DFT results

formula & symmetry & system & functional & remark & result \\
\hline
junction between InGaAs (In fraction 0.875) and In0.1875Al0.8125As0.5625Sb0.4375, (001) orientation, at the in-plane lattice constant of In0.625Al0.375As & - & - & HSE06 with spin–orbit coupling & - & electron barrier from the first layer into the second 1.12 eV; hole barrier from the first layer into the second 0.0753 eV; calculated first layer's gap 0.362 eV; calculated second layer's gap 1.55 eV \\
LaTaO4(100) [P21/c]/SrTiO3(110) [Pm-3m] junction & - & - & r2SCAN+rVV10 & - & work of separation 1.25 J/m²; shortest distance across 2.38 Å; interface dipole -0.308 eV \\
ErSi in contact with InP(001) & - & - & r2SCAN with HSE06 band edges & this method failed a lab check: a barrier's change between two contacts on one III–V crystal; this method failed a lab check: a barrier's change between two nitrides or other such compounds on Si or Ge; 4f levels left out & electron barrier 0.157 eV; hole barrier 1.18 eV \\
junction between In0.25Ga0.75As0.75Sb0.25 and Al0.5Ga0.5As0.375Sb0.625, (001) orientation, at the in-plane lattice constant of InP & - & - & HSE06 with spin–orbit coupling & - & electron barrier from the first layer into the second 0.811 eV; hole barrier from the first layer into the second -0.00203 eV; calculated first layer's gap 0.534 eV; calculated second layer's gap 1.34 eV \\
Ti2Cr3Ge & P63/mmc & - & r²SCAN & - & density 6.46 g/cm³; energy above competing phases 204 meV/atom; cohesive energy 4.08 eV/atom; states at Fermi level 0.95 per eV per atom \\
Ti(0001) [P63/mmc]/BAs(111)B [F-43m] junction & - & - & r2SCAN+rVV10 & this method failed a lab check: work of separation & work of separation 3.94 J/m² \\
I-42d AgInSe2(103) on I-42d CuInTe2(103) & - & - & r2SCAN+rVV10 & - & work of separation 1.27 J/m²; shortest distance across 2.42 Å; interface dipole 0.651 eV \\
ThGe(100) [Fm-3m]/HfN(100) [Fm-3m] junction & - & - & r2SCAN+rVV10 & - & work of separation 1.70 J/m²; shortest distance across 2.73 Å; contact potential 1.72 eV \\
junction between InGaN (In fraction 0.125) and In0.1875Al0.4375Ga0.375N, (0001) orientation, at the in-plane lattice constant of GaN & - & - & HSE06 with spin–orbit coupling & - & electron barrier from the first layer into the second 0.321 eV; calculated first layer's gap 2.75 eV; calculated second layer's gap 3.27 eV \\
rock-salt InTe & - & (1 1 1) surface plane & r2SCAN+rVV10 & - & surface energy 0.40 J/m2 \\
vertical TeO2/HfS2 heterostructure of monolayers & - & - & HSE06 with r2SCAN's spin-orbit shift & - & calculated lower sheet's gap 2.01 eV; calculated upper sheet's gap 3.67 eV \\
KMgF3(100) [Pm-3m]/Zn2SnO4(001) [Imma] [spinel (100)] heterointerface & - & - & r2SCAN+rVV10 with HSE06 band edges & - & valence offset (film less substrate) -2.84 eV; conduction offset (film less substrate) 4.15 eV \\
CdGeN2 & Pna21 & - & an estimate of the branch point (r2SCAN) & - & height of the branch point above the valence-band top 1.83 eV \\
PdCoO2(0001) [R-3m]/AlN(11-20) [P63mc] interface & - & - & r2SCAN+rVV10 with HSE06 band edges & this method failed a lab check: a barrier's change between two metals on one substrate & electron barrier 3.65 eV; hole barrier 2.00 eV \\
HfC in contact with ZnSe(001) & - & - & r2SCAN with HSE06 band edges & this method failed a lab check: a barrier's change between two contacts on one III–V crystal; this method failed a lab check: a barrier's change between two nitrides or other such compounds on Si or Ge & electron barrier 0.667 eV; hole barrier 1.62 eV \\
MgBr2(0001) [P-3m1]/YOF(0001) [R-3m] junction, fit 2 & - & - & r2SCAN+rVV10 & - & work of separation 0.203 J/m²; shortest distance across 3.06 Å; interface dipole -0.0303 eV \\
W(110)/NaTaO3(120) interface & - & - & r2SCAN+rVV10 & this method failed a lab check: a work of adhesion's change between two substrates & work of separation 1.64 J/m²; work of adhesion (at most twice the metal's surface energy) 1.64 J/m²; contact angle 125 degrees \\
Zn3Mn2O5 & Cmc21 & - & r²SCAN & - & volume 12.3 Å³/atom \\
Ir(100) [Fm-3m]/MgS(100) [Fm-3m] junction & - & - & r2SCAN+rVV10 & - & shortest distance across 2.42 Å; interface dipole 2.34 eV \\
a-AlO0.6N0.6 in contact with 4H-SiC & - & - & r2SCAN with hybrid band edges & a learned potential made the glass & hole barrier 1.22 eV \\
Fm-3m MgS(100) on I4/mmm Ca2ZnN2(001), fit 2 & - & - & r2SCAN+rVV10 & - & work of separation 0.565 J/m²; shortest distance across 2.06 Å; interface dipole 1.19 eV \\
TaSb2(20-1) [C2/m]/Zn2SnO4(010) [Imma] [spinel (110)] interface & - & - & r2SCAN+rVV10 with HSE06 band edges & this method failed a lab check: a barrier's change between two metals on one substrate & electron barrier 0.0230 eV; hole barrier 2.79 eV \\
ordered CdSn0.5Ge0.5N2 & I-4 & - & r²SCAN & - & shear modulus 60 GPa; Young's modulus 159 GPa \\
ZrPtGe(100) [Pnma]/CaZrO3(001) [Pnma] junction & - & - & r2SCAN+rVV10 & - & shortest distance across 2.13 Å; interface dipole 1.32 eV \\